{"formula": "MoAs2", "sg": "C2/m", "xc": "r2SCAN", "superconducting gap [meV]": 0.10, "London penetration depth [nm]": 85, "coherence length [nm]": 580, "Sommerfeld coefficient with phonon enhancement [mJ/(K² mol of formula units)]": 3.2, "states of both spins at Fermi level [per eV per atom]": 0.31, "plasma energy [eV]": 2.8}
{"formula": "rhombohedral Ba3SrZn2W2O12", "sg": "R3m", "xc": "r2SCAN", "remark": "signs depend on the cell's orientation", "electrons' part of the Pockels coefficient (r22) [pm/V]": -0.04, "electrons' part of the Pockels coefficient (r33) [pm/V]": 0.05, "electrons' part of the Pockels coefficient (r51) [pm/V]": -0.01, "electrons' part of the Pockels coefficient (r13) [pm/V]": -0.01}
{"formula": "BaSi7N10", "sg": "Pc", "case": "at 600 K", "xc": "r2SCAN", "lattice thermal conductivity within one 100 nm grain (a) [W/(m K)]": 3.1, "lattice thermal conductivity within one 100 nm grain (b) [W/(m K)]": 3.2, "lattice thermal conductivity within one 100 nm grain (c) [W/(m K)]": 4.5}
{"formula": "orthorhombic Zn3Sn2O7", "sg": "Cmc21", "xc": "r2SCAN", "electronic permittivity": 4.42, "refractive index": 2.10, "birefringence": 0.018, "reflectance below the gap": 0.126, "electronic polarisability [Å³ per formula unit]": 16.9, "highest polar longitudinal frequency [cm-1]": 710}